{"compound": "monolayer GaSe on Rh(111)", "method": "r2SCAN+rVV10", "Wad (unrelaxed) [J/m^2]": 1.248, "out-of-plane spacing between the 2D layer and the electrode [angstrom]": 2.277, "contact work function [eV]": 5.181, "vacuum-level shift ΔE_vac upon sheet adsorption [eV]": -0.753}